Calculations on TaNbW2C3 [#160] with PET-OMat-S (machine-learned potential) yield a ΔE_f of -0.20 eV per atom.
Calculations on FePtPdCo [#119] with EAM (force field) yield a cell volume per atom of 12.9 Å³ per atom.
Calculations on NbVPd6 [#187] with GGA-PBEsol yield a density of 11.15 g/cc, an average nearest-neighbor distance of 2.713 Å, a lattice parameter a of 5.467 Å, a lattice parameter c of 4.502 Å and an avg. NN distance at the Pd site (12 neighbors) of 2.743 Å.
With SevenNet-0 (machine-learned potential), we obtain for CrPt2 [Cmcm] a G_H of 49.97 GPa, an aggregate Young's modulus Y (VRH) of 139.3 GPa, a Poisson's ratio ν_H in the Hill approximation of 0.394, a v_L (polycrystal) of 4.124 km/s, a polycrystalline transverse sound velocity of 1.725 km/s and a Debye temperature from elastic constants of 237.8 K.